PET-OMAD-S (machine-learned potential) predicts that AlBaSi (P-6m2, hexagonal) ((0001) biaxial strain, ε = -0.5%) has a lowest optical phonon at the zone centre (negative if imaginary) of 96.76 cm⁻¹.
DFT (LDA) predicts that beta-MgCl2 ((0001) biaxial strain, ε = +1.5%) has a lowest optical phonon at the zone centre (negative if imaginary) of 163.5 cm⁻¹.
Stillinger-Weber (force field) predicts that wurtzite ZnS (P63mc, hexagonal) ((0001) biaxial strain, ε = +1%) has a lowest optical phonon at the zone centre (negative if imaginary) of 86.38 cm⁻¹.
PET-OMat-S (machine-learned potential) predicts that Cd2STe (P-4m2, tetragonal) ((110) biaxial strain, ε = +0.5%) has a lowest optical phonon at the zone centre (negative if imaginary) of 41.96 cm⁻¹.
SevenNet-0 (machine-learned potential) predicts that AlNO4 (P3121, trigonal) has a lowest optical phonon at the zone centre (negative if imaginary) of 86.39 cm⁻¹.
DFT-PBEsol gives Zn2SSe (P3m1) (+3% biaxial strain in the (0001) plane) a lowest optical phonon at the zone centre (negative if imaginary) of 63.07 cm⁻¹ and a mean electronic relative permittivity of 6.678.
PBE+D3 predicts that ZnSiN2 (P3m1, trigonal) has a lowest optical phonon at the zone centre (negative if imaginary) of 156.5 cm⁻¹.
PET-OMat-S (machine-learned potential) gives AlGa3Au2P6 (Cm, monoclinic) a lowest optical phonon at the zone centre (negative if imaginary) of 35.83 cm⁻¹.
PBE+D3(BJ) gives VSe2 (P-3m1) (on the lattice of SnSe2) a lowest optical phonon at the zone centre (negative if imaginary) of -102.8 cm⁻¹.
DFT-PBE gives Zn2STe (P-4m2, tetragonal) ((001) biaxial strain, ε = -2%) a lowest optical phonon at the zone centre (negative if imaginary) of 71.76 cm⁻¹.
SevenNet-l3i5 (machine-learned potential) predicts that L12 FePd3 has a lowest optical phonon at the zone centre (negative if imaginary) of 116.8 cm⁻¹.
DFT-PBEsol gives Sr2GeTiO6 (P-3m1, trigonal) a lowest optical phonon at the zone centre (negative if imaginary) of -90.36 cm⁻¹.
rev-vdW-DF2 predicts that 1T-PtSe2 (P-3m1) (-3% biaxial strain in the (0001) plane, other dimensions held) has a lowest optical phonon at the zone centre (negative if imaginary) of 168.5 cm⁻¹.
DFT-PBEsol predicts that Al2GaAs3 (P3m1, trigonal) has a lowest optical phonon at the zone centre (negative if imaginary) of 60.41 cm⁻¹.
PET-OMat-S (machine-learned potential) predicts that Mo2ZrHfSi2 (Pmc21, orthorhombic) has a lowest optical phonon at the zone centre (negative if imaginary) of 107.0 cm⁻¹.
DFT-PBE gives Sn2Ba3O7 (I4/mmm, tetragonal) a lowest optical phonon at the zone centre (negative if imaginary) of 68.88 cm⁻¹.
DFT-PBEsol gives CdInLi2 (Fm-3m, cubic) a lowest optical phonon at the zone centre (negative if imaginary) of 88.06 cm⁻¹.
DFT-PBEsol gives InScN2 (P3m1, trigonal) (under biaxial strain of +1.5% in the (0001) plane, other dimensions fixed) a lowest optical phonon at the zone centre (negative if imaginary) of 124.7 cm⁻¹ and a mean electronic relative permittivity of 7.120.
PET-OMat-S (machine-learned potential) predicts that Al5Co3Rh2 (P-6m2, hexagonal) has a lowest optical phonon at the zone centre (negative if imaginary) of 31.38 cm⁻¹.
DFT-PBEsol gives Ir2Si (P63/mmc) (at 10 GPa) a lowest optical phonon at the zone centre (negative if imaginary) of -127.3 cm⁻¹.
DFT-PBEsol gives AlInO3 (P63/mmc, hexagonal) (under an applied pressure of 3 GPa) a lowest optical phonon at the zone centre (negative if imaginary) of 91.98 cm⁻¹, a mean electronic relative permittivity of 3.917, a long-wavelength refractive index (mean over directions) of 1.979 and a birefringence (extraordinary less ordinary index) of -0.053.
SevenNet-l3i5+D3(BJ) (machine-learned potential) gives 3R-MoS2 (R3m) (+0.75% biaxial strain in the (0001) plane) a lowest optical phonon at the zone centre (negative if imaginary) of 248.3 cm⁻¹.
DFT-PBEsol gives β-AlLi a lowest optical phonon at the zone centre (negative if imaginary) of 273.2 cm⁻¹.
PW91 gives MgGeN2 (R3m, rhombohedral) a lowest optical phonon at the zone centre (negative if imaginary) of 144.8 cm⁻¹.